Computed values

Within r2SCAN, tetragonal La₃NiO₄ [P4/mmm] is found to have a ΔEf of -2.8 eV atom⁻¹.
Within the RPA on two polymorphs, ZrO2 [P42/nmc] is found to have a RPA correction to the energy relative to the starting structure of 0.0 meV atom⁻¹ and a RPA relative energy (starting structure as zero) of 0.0 meV atom⁻¹.
Within r2SCAN+U, trigonal Mn₂MoO₆ [P3̄1m] is found to have a D_calc of 5.39 g/cm3 and a formation energy with respect to competing phases of 77 meV atom⁻¹.
FrDy2AlO5 [R32] was studied in r2SCAN, where its ΔEf equals -3.3 eV atom⁻¹.
Within r2SCAN, triclinic Mn₆O₁₂U [P1̄] is found to have a shear modulus of elasticity of 58 GPa and a Young's modulus E of 149 GPa.
Ir2OsO6 [P42/mnm] was studied in PBEsol, where its magnetization M equals 0.0 Bohr magnetons per atom.
Within r2SCAN+rVV10, monoclinic BiO₅ScSn [P2₁/c] is found to have a ΔEf of -2.4 eV atom⁻¹.
the orthorhombic CoGe₂Y (111) surface [Cmcm] (ISPIN = 1) was studied in r2SCAN, where its γ_surf equals 1.3 J m⁻².
the rhombohedral Al₂S₄Zn (011̄2) surface [R32] was studied in r2SCAN, where its γ_surf equals 0.3 J m⁻².
Pb2TiO5 [Pc] was studied in r2SCAN+rVV10, where its D_calc equals 8.78 g/cm3, its formation energy with respect to competing phases equals 40 meV atom⁻¹, its crystal binding energy relative to isolated atoms equals 5.14 eV atom⁻¹ and its D(EF) equals 0.07 per eV per atom.
CaMg5Bi3 [P2/m] was studied in r2SCAN, where its D_calc equals 5.05 g/cm3, its formation energy with respect to competing phases equals 42 meV atom⁻¹, its crystal binding energy relative to isolated atoms equals 2.38 eV atom⁻¹ and its D(EF) equals 0.11 per eV per atom.
monoclinic NiSe₆SnY₂ [P2₁/m] was studied in r2SCAN+rVV10, where its D_calc equals 5.94 g/cm3 and its crystal binding energy relative to isolated atoms equals 4.54 eV atom⁻¹.
Within r2SCAN, monoclinic Re₂Si [C2/m] is found to have a ΔEf of -0.3 eV atom⁻¹.
hexagonal Ca₅GeP₂ [P6₃/mmc] was studied in r2SCAN, where its D_calc equals 2.44 g/cm3, its formation energy with respect to competing phases equals 221 meV atom⁻¹ and its crystal binding energy relative to isolated atoms equals 3.52 eV atom⁻¹.
Within r2SCAN+U, orthorhombic AgF₆FeRb [Pnma] is found to have a ΔEf of -2.3 eV atom⁻¹.
monoclinic Cu₃O₅W [P2₁/m] was studied in r2SCAN+U, where its atomic volume equals 15 Å³ per atom.
Within r2SCAN, orthorhombic O₆Os₂Ru [Pnnm] is found to have a ΔEf of -1.1 eV atom⁻¹.
Within r2SCAN+U+rVV10, rhombohedral CoF₇Sn [R3̄] is found to have a magnetization M of 0.0 Bohr magnetons per atom.
β-Ca₃N₂ was studied in diffusion Monte Carlo on cohesion (with LDA's fixed nodes), where its atomisation energy per atom calculated with diffusion QMC equals 3.89 eV atom⁻¹.
orthorhombic Ca₂O₄Si [P2₁2₁2₁] was studied in HSE06, where its calculated energy gap equals 6.2 eV.
the orthorhombic C₂F₅N₂Sb (010) surface [Cmcm] was studied in r2SCAN+rVV10, where its γ_surf equals 0.1 J m⁻².
orthorhombic AgNSZr [Pmn2₁] was studied in HSE06, where its calculated energy gap equals 2.4 eV.
orthorhombic BaGeO₂ [Cmcm] was studied in HSE06, where its atomic volume equals 20 Å³ per atom.
monoclinic BY₇ [P2₁] was studied in r2SCAN, where its magnetization M equals 0.5 Bohr magnetons per atom.